First-principles data

At the a mean-field microkinetic model on RPBE//rev-vdW-DF2 (worse than guessing on published processes) level, thermal ALD Ru on Ru(10-15), pulse sequence Ru(EtCp)2 → CH₃OH (doses: 10 Pa for 2 s then 100 Pa for 10 s, with 5 s purges) (remark: this model missed its lab check; every site acts as a step edge in the model; the precursor already loosens a ligand as it lands; the model has no sink for the precursor's carbon, so any that stays limits growth; no growth of Ru; that may be false, as this functional puts deposition too far uphill) shows a net Ru GPC at 200 °C of 0.00 atoms/nm².

At the PBEsol level, a stack of amorphous SiO2 between TaN(001) electrodes with 4.0 more O per nm² (interface 1) (remark: one small model of the interface; the same calculation in HSE06 failed its lab check) shows an oxide conduction band minimum relative to the Fermi level of 2.63 eV.

According to ωB97M-V without VV10//ωB97X-D3(BJ), gaseous HfCl4(NHMe2) (name: tetrachloro(dimethylamine)hafnium) has a net dipole moment of 6.04 D.

At the r2SCAN+rVV10 level, a surface Al atom (bonded to 6 Ru and 3 Al, and to 2 C and W of the adsorbate; 0.1 Å below the adsorbate-free surface's top heavy atom) beside intact adsorbed W(CO)6 on clean RuAl(110) slab (at a coverage of 1.00/nm²) (remark: at best metastable, as a reacted form is lower) shows a substrate–adsorbate bond distance d(Al–W) of 2.86 Å.